DFT-PBEsol gives diffusion of the pair of substitutional Mo and a vacancy on Al sites along the Σ5 (210)[001] symmetric tilt grain boundary in L12 Al3Sc (remark: not checked against measurements) a ΔE_seg (reference: same defect in bulk Al₃Sc, negative = segregation favored) of -1.28 eV.